First-principles data

Mo2VN3 (Cmc21) by DFT-PBEsol => electronic density of states near the Fermi level (within about 0.4 eV) 0.467 states/eV per atom
Ti2Ta2NbVC6 (Amm2), under uniaxial strain of -1.5% in the [001] direction by optB88-vdW => electronic density of states near the Fermi level (within about 0.4 eV) 0.399 states/eV per atom
KEuPd5Ag5 (Cmm2) by DFT-PBEsol (remark: doubtful) => electronic density of states near the Fermi level (within about 0.4 eV) 0.718 states/eV per atom, spin polarization near the Fermi level 56.03 %
intermetallic TaMnAl10 (P312) by DFT (LDA) => electronic density of states near the Fermi level (within about 0.4 eV) 0.266 states/eV per atom
InAl2B3N6 (P-6m2) by r2SCAN+D3(BJ) => electronic density of states near the Fermi level (within about 0.4 eV) 0.053 states/eV per atom
Ti3C2Si (P6_3/mmc), (0001)-plane biaxial strain: +2.4%, cell clamped out of plane by DFT (LDA) => electronic density of states near the Fermi level (within about 0.4 eV) 0.304 states/eV per atom, strain-induced change in total energy 20.03 meV atom⁻¹, direction-averaged in-plane stress σip (positive for tension) 11.12 GPa
MoSi3C4 (Cm), under uniaxial strain of -1% in the [001] direction by GFN1-xTB (tight binding) (remark: doubtful: the average over energy may be far from the value at the Fermi level itself, and can even change the other way) => electronic density of states near the Fermi level (within about 0.4 eV) 0.205 states/eV per atom
HfTi4Se10 (P-3m1), -3.6% biaxial strain in the (0001) plane by DFT (LDA) => electronic density of states near the Fermi level (within about 0.4 eV) 0.338 states/eV per atom
Lu2Bi2AsCl (P3m1) by LDA+SOC => electronic density of states near the Fermi level (within about 0.4 eV) 0.671 states/eV per atom
intermetallic Ba4Bi3 (I-43d), (111) in-plane biaxial strain of +0.75% by DFT (r2SCAN) (remark: doubtful) => electronic density of states near the Fermi level (within about 0.4 eV) 0.631 states/eV per atom
NaYIr5Cu5 (Cmm2), on the lattice of NaYIr5Au5 by DFT (r2SCAN) => electronic density of states near the Fermi level (within about 0.4 eV) 0.708 states/eV per atom
intermetallic AuCu2Sn3 (Cm), (001)-plane biaxial strain: +1.5%, cell clamped out of plane by DFT (r2SCAN) => electronic density of states near the Fermi level (within about 0.4 eV) 0.356 states/eV per atom, strain-induced change in total energy 5.235 meV atom⁻¹, direction-averaged in-plane stress σip (positive for tension) 2.695 GPa
Mn3ZnC (Pm-3m), no spin by DFT-PBE => electronic density of states near the Fermi level (within about 0.4 eV) 1.515 states/eV per atom
intermetallic NiAuAg6In4 (Cm) by rev-vdW-DF2 => electronic density of states near the Fermi level (within about 0.4 eV) 0.356 states/eV per atom
Mn2NiPd (P4/mmm) by optB86b-vdW => electronic density of states near the Fermi level (within about 0.4 eV) 0.705 states/eV per atom, highest spin magnetic moment among all atomic sites 3.466 μ_B
hafnium titanium nickel silicide (Hf2TiNiSi8) (Pm), (001) in-plane biaxial strain of +3% by DFT-PBEsol => electronic density of states near the Fermi level (within about 0.4 eV) 0.312 states/eV per atom, strain-induced change in total energy 13.49 meV atom⁻¹, direction-averaged in-plane stress σip (positive for tension) 4.607 GPa
Ti2ZrNbGe2Si6 (C222), +0.8% biaxial strain in the (010) plane by DFT-PBEsol => electronic density of states near the Fermi level (within about 0.4 eV) 0.292 states/eV per atom, strain-induced change in total energy 1.761 meV atom⁻¹, direction-averaged in-plane stress σip (positive for tension) 2.407 GPa
niobium tungsten silicide (NbWSi4) (P2_1/m), (001) in-plane biaxial strain of -1.2% by DFT-PBE => electronic density of states near the Fermi level (within about 0.4 eV) 0.250 states/eV per atom
Hf4CN2 (I4/mmm) by DFT-PBE => electronic density of states near the Fermi level (within about 0.4 eV) 0.413 states/eV per atom
MoSeO4 (P2/m) by PW91 => electronic density of states near the Fermi level (within about 0.4 eV) 0.371 states/eV per atom, highest spin magnetic moment among all atomic sites 1.058 μ_B
hafnium silicide (HfSi) (Pnma), using the TiSi cell parameters by PBE+SOC => electronic density of states near the Fermi level (within about 0.4 eV) 0.218 states/eV per atom
Zr3Ta5C8 (R-3m) by DFT-PBEsol => electronic density of states near the Fermi level (within about 0.4 eV) 0.283 states/eV per atom
tantalum ruthenium oxide (TaRuO4) (P2_1/c) by DFT (LDA) (remark: doubtful) => electronic density of states near the Fermi level (within about 0.4 eV) 0.583 states/eV per atom
IrCo2 (P3m1), at 3 GPa by DFT-PBE => electronic density of states near the Fermi level (within about 0.4 eV) 1.150 states/eV per atom, highest spin magnetic moment among all atomic sites 1.705 μ_B